Task: estimate the r2SCAN+U result for YFeTeO6 (P-31c).
Answer: max. phonon frequency 731 1/cm, average phonon frequency 381 1/cm, first-moment Debye temperature 730 K, widest gap in the phonon density of states 18 1/cm, phonon zero-point energy EZP 70.8 meV atom⁻¹ and cv at 298 K 0.452 J/(g K)

Q: What does r2SCAN meta-GGA give for Sr2ScSbO6 (P21/c) (at 600 K)?
A: The median mean free path of heat-carrying phonons is 6.8 nm, the median vg of heat-carrying phonons is 3.0 km s⁻¹ and the κ-weighted median phonon relaxation time is 2.1 ps.

Task: estimate the r2SCAN meta-GGA result for TlBa2(OH)7 (C2/c).
Answer: energy above the ground-state hull 0.0 meV atom⁻¹, E_coh 4.04 eV/atom, density 4.89 g/cc and E_form (SOC) -1.545 eV/atom

Task: estimate the r2SCAN+U+rVV10 result for FeBr3 (R-3) (at 300 K).
Answer: frequency at which the normalised accumulated lattice thermal conductivity for 100 nm crystallites reaches 50% 43 1/cm and frequency at which the normalised accumulated lattice thermal conductivity for 100 nm crystallites reaches 90% 93 1/cm

Task: estimate the r2SCAN meta-GGA result for SrLaCuO4 (I4mm).
Answer: formation energy from the elements -2.50 eV/atom

Q: What does r2SCAN+SOC give for n-type conduction in inverse spinel MgGa2O4 (Imma)?
A: The S (300 K, doping 1e+18 cm⁻³) is -333 μV K⁻¹, the S (300 K, doping 1e+19 cm⁻³) is -151 μV K⁻¹ and the S (300 K, doping 1e+20 cm⁻³) is -41 μV K⁻¹.

Task: estimate the r2SCAN meta-GGA result for chalcopyrite CuGaSe2 (I-42d).
Answer: elastic compliance sum S11 + S12 at 0 K 11.7 1/TPa, 0 K compliance matrix element S13 -6.81 1/TPa and 0 K compliance matrix element S33 18.4 1/TPa

Q: What does r2SCAN+rVV10 give for TlGdSe2 (R-3m) (at 300 K)?
A: The frequency at which the normalised accumulated lattice thermal conductivity for 100 nm crystallites reaches 50% is 57 1/cm and the frequency at which the normalised accumulated lattice thermal conductivity for 100 nm crystallites reaches 90% is 146 1/cm.

Task: estimate the r2SCAN meta-GGA result for MgCu2-type YNi2.
Answer: dω/dP of the highest-frequency phonon 5.5 cm-1/GPa, mode Grüneisen parameter of the highest-frequency phonon 2.80, minimum phonon Gruneisen parameter with a low-frequency cutoff of 50 cm-1 0.8 and elastic bulk modulus 129 GPa

Task: estimate the r2SCAN+rVV10 result for SbSeI (Pnma) (at 300 K).
Answer: cubic anharmonic force as a percentage of the harmonic force at classical thermal displacements 17, percentage contribution of four-phonon processes to the scattering of heat-carrying phonons 12 and wave-like tunneling share of κL in percent 7

Q: What does r2SCAN+SOC give for electrons in Ca3As2P (P-62m) (remark: The undoped crystal's own electrons and holes change the coefficient by 10 μV/K or more up to 10¹⁹ per cm³ at 300 K, up to 10¹⁹ at 600 K and up to 10²⁰ at 900 K, and the second set's often at heavier doping and lower temperature too. Those values hang on the gap, and on giving electrons and holes the same relaxation time. r2SCAN usually makes a gap too narrow. HSE06 gives these bands a gap of 0.37 eV)?
A: The S (300 K, doping 1e+18 cm⁻³) is -236 μV K⁻¹, the S (300 K, doping 1e+19 cm⁻³) is -259 μV K⁻¹, the S (300 K, doping 1e+20 cm⁻³) is -119 μV K⁻¹ and the S (300 K, doping 1e+21 cm⁻³) is -28 μV K⁻¹.

Q: What does r2SCAN meta-GGA give for Sr5NbN5 (Pbcm)?
A: The electron Fröhlich coupling constant is 1.38, the Eb (electron polaron) is 66 meV, the effective mass of the electron polaron is 0.53 m_0 and the ⟨ħω_LO⟩ is 47 meV.

Task: estimate the r2SCAN meta-GGA result for Ba2PbO3 (P-1).
Answer: square root of the per-axis mean-square displacement (MSD) of Ba at 298 K 0.109 Å, square root of the per-axis mean-square displacement (MSD) of Pb at 298 K 0.106 Å and square root of the per-axis mean-square displacement (MSD) of O at 298 K 0.131 Å

Q: What does r2SCAN meta-GGA give for Bi7O5F11 (C2)?
A: The energy above the ground-state hull is 0.0 meV atom⁻¹, the E_coh is 3.93 eV/atom, the density is 8.49 g/cc and the E_form (SOC) is -2.040 eV/atom.

Task: estimate the r2SCAN meta-GGA result for SmCrS3 (Pnma) (at 600 K).
Answer: lattice contribution to the thermal conductivity parallel to a 1.4 W/(m K), κ_lat (b axis) 3.5 W/(m K) and κ_lat (c axis) 1.7 W/(m K)

Task: estimate the r2SCAN meta-GGA result for L12 NbRu3 (Pm-3m).
Answer: electron-phonon resistivity at 300 K 13.0 μΩ·cm

Task: estimate the r2SCAN+SOC result for electrons in half-Heusler ScAuSn (F-43m) (remark: The undoped crystal's own electrons and holes change the coefficient by 10 μV/K or more up to 10¹⁹ per cm³ at 300 K, up to 10²⁰ at 600 K and up to 10²⁰ at 900 K, and the second set's often at heavier doping and lower temperature too. Those values hang on the gap, and on giving electrons and holes the same relaxation time. r2SCAN usually makes a gap too narrow. HSE06 gives these bands a gap of 0.17 eV).
Answer: maximum PF/τ at 300 K 14 ×10¹⁰ W/(m K² s), maximum PF/τ at 600 K 36 ×10¹⁰ W/(m K² s) and maximum PF/τ at 900 K 60 ×10¹⁰ W/(m K² s)

Task: estimate the r2SCAN meta-GGA result for BaInIrO6 (P312) (remark: has imaginary modes; without LO-TO splitting).
Answer: highest Γ-point phonon frequency 723 1/cm

Task: estimate the r2SCAN+rVV10 result for Ba2NBr (R-3m).
Answer: r.m.s. amplitude of thermal vibration of Ba along the c-axis at T = 298 K 0.102 Å, root-mean-square displacement of barium perpendicular to the c axis at 298 K 0.112 Å, r.m.s. amplitude of thermal vibration of N along the c-axis at T = 298 K 0.147 Å, root-mean-square displacement of nitrogen perpendicular to the c axis at 298 K 0.140 Å, r.m.s. amplitude of thermal vibration of Br along the c-axis at T = 298 K 0.110 Å and root-mean-square displacement of bromine perpendicular to the c axis at 298 K 0.135 Å

Task: estimate the r2SCAN meta-GGA result for MgSnF4 (P-1).
Answer: mean onsite force constant of the magnesium atoms 184 N/m, mean onsite force constant of the tin atoms 139 N/m and mean onsite force constant of the fluorine atoms 98 N/m

Q: What does r2SCAN+SOC give for n-type conduction in NH4CsF2 (Pnma)?
A: The S (900 K, doping 1e+18 cm⁻³) is -553 μV K⁻¹, the S (900 K, doping 1e+19 cm⁻³) is -356 μV K⁻¹ and the S (900 K, doping 1e+20 cm⁻³) is -171 μV K⁻¹.

Q: What does r2SCAN meta-GGA give for Ba4Nb2O9 (P-3m1) (remark: has imaginary modes; without LO-TO splitting)?
A: The highest Γ-point phonon frequency is 818 1/cm.

Q: What does r2SCAN+rVV10 give for LiSrSb (Pnma)?
A: The square root of the per-axis mean-square displacement (MSD) of Li at 298 K is 0.141 Å, the square root of the per-axis mean-square displacement (MSD) of Sr at 298 K is 0.105 Å and the square root of the per-axis mean-square displacement (MSD) of Sb at 298 K is 0.095 Å.

Task: estimate the r2SCAN meta-GGA result for SrMg2S3 (P-3m1) (remark: without LO-TO splitting).
Answer: highest Γ-point phonon frequency 360 1/cm